DFT results

Q: What does PBEsol on rescaled RPBE geometries give for H trapped at a vacancy in cubic Fe in Im-3m (ferromagnetic) (remark: not checked against measurements)?
A: The log₁₀(N_vac/N_host) for a trapped H fraction of 0.5 at T = 100 °C is -11.2, the log₁₀(N_vac/N_host) for a trapped H fraction of 0.5 at T = 400 °C is -6.4 and the log₁₀(N_vac/N_host) for a trapped H fraction of 0.5 at T = 800 °C is -4.3.

Task: estimate the rev-vdW-DF2 result for the reaction Al(CH2CHCH2)I* → AlI* + CH2CHCH2* on Al/Co-terminated CoAl(110) (remark: an earlier saddle may be higher).
Answer: Al-C separation at the saddle point for the dissociating bond 3.43 Å, rigid-slab imaginary frequency at the first-order saddle point, given as a positive number 37 cm-1, net Bader charge of the adsorbate at the transition state 0.24 e and zero-point vibrational energy correction to the forward reaction barrier 0.03 eV